Formula & Symmetry & System & Functional & Cell volume per atom [Å³ per atom] \\
\hline
Ni1 Pd1 Si2 & #11 & -0.75% equibiaxial strain in (001) & PBEsol & 13.1 \\